Calculated properties

crystal	symmetry	case	theory	remark	result
MgO	Fm-3m	Li on Mg's site next to interstitial H, charge -1, spin 1/2, about C3v symmetry, nucleus: Mg with 1 H at 1.97 Å and 6 O at 2.10 to 2.14 Å, 1.97 Å from the atom with the most spin, mean of 3 alike	DD-PBE0 on HSE06 geometries	this charge is never the stable one; the isotropic part lacks core polarization	isotropic HFCC of magnesium-25 3.11 MHz; axial component b of the ²⁵Mg hyperfine tensor (A$_∥$ = A$_{iso}$ + 2b) -0.59 MHz
aqueous conversion of [Ti(NH2OH)(H2O)5]³⁺ (octahedral, doublet, ligand bound by 1 O on N, protonated at amine N) to [Ti(NH2OH)(H2O)6]³⁺ (capped trigonal prismatic, doublet, ligand bound by 1 O on N, protonated at amine N)	-	balanced by liquid water; ligand, in any protonation state: hydroxylamine	ωB97M-V/SMD//B3LYP-D4 with no outer waters	not checked against measurements	ΔG° at 25 °C 21.2 kJ mol⁻¹
Si$_2$N$_2$O (disilicon dinitride oxide)	-	PKA on the O sublattice, sinoite structure, c < b < a, PKA bonded to 2 Si, 200-atom supercell, 0 K, recoil along [-0.39 1 -0.21], 48° from the direction to a bonded neighbor, impact parameter 0.6 Å with the N atom 2.6 Å ahead, single trajectory, PKA energy 22.6 eV	r2SCAN molecular dynamics	-	minimum O–Si distance reached in the cell 1.34 Å; closest approach between any two silicon atoms in the cell 2.52 Å
bare CoSi2(111), ending in a Si-Co-Si trilayer	-	Cl atom (bonded to Ta; Cl-Ta 2.28 Å; one of 2 alike) of intact adsorbed TaCl5, coverage 0.91 per nm²	PBEsol ΔSCF on r2SCAN+rVV10 geometries	not checked against measurements; at best metastable, as a reacted form is lower	ΔE$_B$(Cl 2p3/2) + Φ(adsorbate-free surface), relative to the average over 5 Cl bonded to Ta in gaseous TaCl$_5$ -2.25 eV
monoclinic hafnium oxide	P2$_1$/c, no. 14	substitutional W impurity at the Hf site adjacent to H at an interstitial site, charge 0, spin 1/2, about C1 symmetry, nucleus: W with 1 H at 1.64 Å and 7 O at 2.01 to 2.23 Å, part of the defect and with the most spin	r2SCAN on HSE06 geometries	transition-metal guests' couplings missed their lab check; the orbital term is left out, and may be large; the isotropic part lacks core polarization; in a test radical the isotropic part was over 25% off the all-electron value	dipolar hyperfine constant T(¹⁸³W) (A∥ = A$_{iso}$ + 2T) -28.5 MHz
clean Ge(100)-p(2×2) surface with asymmetric dimers	-	C atom (in C8H13Pt; bonded to 3 C and Pt) of reacted Pt(MeCp)Me3 (split into C8H13Pt (on Ge) and CH3 (on Ge)), θ = 0.78 nm⁻²	r2SCAN ΔSCF on r2SCAN+rVV10 geometries	not checked against measurements; other products may be lower	core-level C 1s binding-energy shift (relative to C bonded to 3 C and Pt in gaseous Pt(MeCp)Me3) -0.71 eV; initial-state part of the C 1s shift (relative to C bonded to 3 C and Pt in gaseous Pt(MeCp)Me3) 0.89 eV; final-state (screening) part of the C 1s shift (relative to C bonded to 3 C and Pt in gaseous Pt(MeCp)Me3) -1.60 eV
clean InAs(001)-(2×4)β2	-	neutral Al atom on In's site, 2.96 nm² supercell	RPBE//r2SCAN+rVV10	r2SCAN+rVV10 missed its lab check	E$_{seg}$ (layer 6 → layer 2, fourfold site), negative if favorable 0.24 eV; ΔE$_{seg}$ from atomic layer 6 to a threefold site of atomic layer 2 (top layer = 1), negative if favourable 0.41 eV; segregation energy from layer 6 to layer 4, negative if favorable -0.04 eV
beta-Ga2O3	C2/m	Sn on Ga's site next to a vacancy of O, on the Ga site with 4 O neighbours at a mean 1.84 Å and the O site with 3 Ga neighbours at a mean 1.91 Å, net spin 1 μB at charge +2 and 0 μB at charge +1, in a metastable form at charge +2	HISS	one charge is never the lowest (negative U); the pair isn't bound at some charges; such values missed their lab check	vertical luminescence energy for conduction-band electron capture, initial defect charge +2 2.43 eV; vertical optical transition energy for electron ionization at q = +1 4.70 eV
bare Ru(0001)	-	band of the symmetric Ru-O stretch of O bonded to three Ru (the higher in wavenumber of 2 such; one mode per cell) at the reacting site after the step RuO4 → RuO3* + O*, 1.0 nm² cell	r2SCAN+rVV10	the product may have lower forms	d$_{avg}$ of the bonds involved in the stretching mode 1.982 Å; longitudinal interatomic force constant (Cartesian IFC) of the bond 9.8 eV/Å²
MoF$_5$* + Si* -> MoF$_4$* + SiF* step on the Si-terminated Mo$_5$Si$_3$(110) slab	-	-	harmonic transition-state theory on optB88-vdW//rev-vdW-DF2	the same calculation in rev-vdW-DF2 missed its lab check on barriers; a much lower path may exist	log10 of the forward rate constant in s⁻¹ at 200 °C, per site at unit coverages 1.0; log10 of the forward rate constant in s⁻¹ at 300 °C, per site at unit coverages 3.2; log10 of the forward rate constant in s⁻¹ at 400 °C, per site at unit coverages 4.8; lg(k$_{rev}$/s⁻¹) at 300 °C, site-normalised, unit coverages -3.8
orthorhombic Ni$_2$Si (dinickel silicide)	Pnma, no. 62	Os impurity, chemical potentials bounded by the elemental phases or spontaneous vacancy formation, competing compounds not considered	DFT-r2SCAN	not checked against measurements	equilibrium activation energy for diffusion by the interstitial mechanism, relative to its most stable site (Ni-rich limit) 5.09 eV; equilibrium activation energy for diffusion by the interstitial mechanism, relative to its most stable site (Si-rich limit) 5.88 eV
gaseous ZrF(OH)	-	name: fluoro(hydroxo)zirconium	binary-encounter-Bethe (BEB) theory on G0W0 levels//ωB97X-D3(BJ)	not checked against measurements; a ground state's spin is unsure	total electron ionization cross section at 50 eV 8.31 Å²; total electron ionization cross section at 70 eV 8.79 Å²; total electron ionization cross section at 100 eV 8.67 Å²; total electron ionization cross section at 200 eV 7.14 Å²; total electron ionization cross section at 500 eV 4.36 Å²; total electron ionization cross section at 1000 eV 2.69 Å²
a-ZrO$_2$ on a-Al$_2$O$_3$	-	O atom (bonded to 2 Zr at 1.94 to 1.96 Å with an angle of 164°; 2.5 Å from the defect's centre; 3.3 Å into the amorphous ZrO2 from the interface) at an O vacancy (charge +1; spin moment 1 μB; 5.7 Å into the amorphous ZrO2 from the interface) in a stack	r2SCAN ΔSCF on HSE06 geometries	atoms' shifts narrowly missed their lab check; one small model of the interface; the mean of any spin-split line	E$_B$(O 1s, with defect) − E$_B$(O 1s, same atom without defect) 0.29 eV
amorphous ZrSiO4	-	one H2 molecule, at one cell's lowest site, centred 2.79 Å from the nearest atom of the undisturbed glass, closest contact H to O 2.47 Å, at rest	r2SCAN+rVV10	a learned potential made the glass	guest harm. vib. freq. (highest, glass fixed) 4350 cm-1; harmonic wavenumber ν̃ of the 2nd highest guest mode in a rigid glass matrix 360 cm-1; 3rd largest harmonic wavenumber of the guest species with the host immobilized 290 cm-1; 4th highest harmonic frequency of the guest (host atoms fixed) 240 cm-1; 5th highest harmonic frequency of the guest (host atoms fixed) 180 cm-1; 6th highest harmonic frequency of the guest (host atoms fixed) 150 cm-1
gas-phase dissociative ionization e⁻ + NbPhF4 → NbPhF3 + F⁺ + 2 e⁻	-	-	PBE0-D3(BJ)//ωB97X-D3(BJ)	not checked against measurements	minimum energy thermochemically required for the reaction at 0 K 22.67 eV
gaseous Ge(hmds)2⁻	-	doublet, anion of: bis(bis(trimethylsilyl)amido)germanium	ωB97X-D3(BJ)	-	vibrational zero-point energy 12.507 eV